Simulation summary

Task: estimate the DFT (PBEsol) result for Ni4GeSi3 (Pm) (+1% uniaxial strain along [010]).
Answer: average volume per atom 12 Å3/atom

Task: estimate the PBE+D3(BJ) result for VPt2Se6 (C2/m).
Answer: density of states within about 0.2 eV of the Fermi energy 0.461 states/eV per atom, DOS spin polarization near EF 65.71 % and maximum local spin moment 1.465 μB

Q: What does PW91 give for GeSi7 (P-43m)?
A: The wavenumber of the lowest-lying optical phonon at the Brillouin zone centre (negative if imaginary) is 119.6 cm⁻¹.

Q: What does DFT-LDA give for B2 ZrRu (Pm-3m) (-1.2% biaxial strain in the (001) plane)?
A: The wavenumber of the lowest-lying optical phonon at the Brillouin zone centre (negative if imaginary) is 200.6 cm⁻¹.

Q: What does mBJ give for ordered Al0.75In0.25N (#8) (+1.5% [010] uniaxial strain, lateral dimensions fixed) (remark: doubtful)?
A: The hole eff. mass (directional harmonic avg.) is 1.432 m_0.

Task: estimate the AM05 result for Ta (Fm-3m).
Answer: density of states within about 0.2 eV of the Fermi energy 1.190 states/eV per atom, ⟨vF⟩ 5.748 10⁵ m/s and energy relative to bcc 265.8 meV/atom

Q: What does DFT (PBEsol) give for In3P2Sb (#156) ((0001) in-plane biaxial strain of +2%, no out-of-plane cell relaxation)?
A: The average nearest-neighbor distance is 2.606 Å, the shortest P–neighbor distance in the first coordination shell is 2.551 Å and the longest P bond length in the first coordination shell is 2.639 Å.

Task: estimate the DFT (PBE) result for TiSiC2 (#160) (uniaxial strain ε = -2% along [0001]).
Answer: mean transverse strain ε_trans 0.455 %

Task: estimate the DFT (PBE) result for SnPb5Si2 (#156) (P = 1.5 GPa).
Answer: lattice parameter a 4.585 Å, unit cell dimension c 15.31 Å, density 7.214 g/cc, average nearest-neighbor distance 2.722 Å, shortest Pb–neighbor distance in the first coordination shell 2.764 Å and longest Pb bond length in the first coordination shell 3.029 Å

Q: What does DFT-LDA give for ordered In0.5Al0.25Ga0.25S0.25Se0.75 (#156) (uniaxial strain ε = +1.6% along [1-100])?
A: The hole eff. mass (directional harmonic avg.) is 0.168 m_0.

Q: What does SCAN give for SnSiO4 (R-3m) (remark: doubtful: it includes the strain energy of another functional's geometry)?
A: The formation energy is -2.0 eV/atom.

Q: What does PW91 give for ordered ZnS0.5Se0.5 (#156)?
A: The electron effective mass is 0.14 m_0.

Q: What does HSE06@PBE give for thortveitite-type In2Si2O7 ((100) in-plane biaxial strain of +3%, no out-of-plane cell relaxation)?
A: The calculated smallest valence-to-conduction band gap at the same k-point is 4.410 eV.

Q: What does DFT (PBE) give for a sheet of WTe2 (+3% uniaxial strain along a shortest lattice vector)?
A: The electron effective mass is 0.29 m_0.

Q: What does DFT (PBEsol) give for Rh (#194) (remark: without LO-TO splitting)?
A: The highest Γ-point phonon frequency is 253 cm⁻¹.

Q: What does DFT (PBEsol) give for ordered Ge0.25Si0.75O2 (#71)?
A: The wavenumber of the lowest-lying optical phonon at the Brillouin zone centre (negative if imaginary) is 198.7 cm⁻¹.